Task: estimate the r2SCAN + T-matrix and Boltzmann transport result for boron incorporated on the indium sublattice in indium phosphide (neutral, 1e20 defects/cm³) (remark: this method missed its lab check).
Answer: average defect scattering rate of 0.5 THz phonons from mass contrast alone 0.040 ns⁻¹, average defect scattering rate of 1 THz phonons from mass contrast alone 0.69 ns⁻¹, average defect scattering rate of 1.5 THz phonons from mass contrast alone 4.2 ns⁻¹, average defect scattering rate of 2 THz phonons from mass contrast alone 17 ns⁻¹ and average defect scattering rate of 3 THz phonons from mass contrast alone 95 ns⁻¹

Task: estimate the HSE06 (partly with r2SCAN force constants) + T-matrix and Boltzmann transport result for a substitutional fluorine impurity in diamond (carbon) (charge +2, 1 unpaired electron, no free-carrier scattering, 1e20 defects/cm³) (remark: the same calculation in r2SCAN missed its lab check on dopants that give free carriers; leaves out scattering by the defect's spin or reorientation; from a small supercell, whose images affect the defect strongly).
Answer: average defect scattering rate of 4 THz phonons from mass contrast alone 0.014 ns⁻¹, average defect scattering rate of 6 THz phonons from mass contrast alone 0.078 ns⁻¹, average defect scattering rate of 8 THz phonons from mass contrast alone 0.28 ns⁻¹, average defect scattering rate of 12 THz phonons from mass contrast alone 2.2 ns⁻¹, average defect scattering rate of 16 THz phonons from mass contrast alone 15 ns⁻¹ and average defect scattering rate of 24 THz phonons from mass contrast alone 25 ns⁻¹

Q: What does HSE06 (partly with r2SCAN force constants) + T-matrix and Boltzmann transport give for tin incorporated on the zinc sublattice in zinc oxide (charge +2, no free-carrier scattering, 1e20 defects/cm³) (remark: the same calculation in r2SCAN missed its lab check on dopants that give free carriers; the change in the bonds probably reaches beyond the atoms calculated; the longest shear waves are probably too slow)?
A: The average defect scattering rate of 0.5 THz phonons from mass contrast alone is 0.0075 ns⁻¹ and the average defect scattering rate of 1 THz phonons from mass contrast alone is 0.13 ns⁻¹.

Q: What does HSE06 (partly with r2SCAN force constants) + T-matrix and Boltzmann transport give for Mg on Si's site in zinc-blende GeSi [F-43m] (ordered model, charge -2, no free-carrier scattering, 1e20 defects/cm³) (remark: the same calculation in r2SCAN missed its lab check on dopants that give free carriers; the change in the bonds probably reaches beyond the atoms calculated; the real, disordered material conducts heat much less well)?
A: The average defect scattering rate of 0.5 THz phonons from mass contrast alone is 2.5e-05 ns⁻¹, the average defect scattering rate of 1 THz phonons from mass contrast alone is 0.00043 ns⁻¹, the average defect scattering rate of 1.5 THz phonons from mass contrast alone is 0.0024 ns⁻¹, the average defect scattering rate of 2 THz phonons from mass contrast alone is 0.0097 ns⁻¹, the average defect scattering rate of 3 THz phonons from mass contrast alone is 0.12 ns⁻¹ and the average defect scattering rate of 4 THz phonons from mass contrast alone is 0.15 ns⁻¹.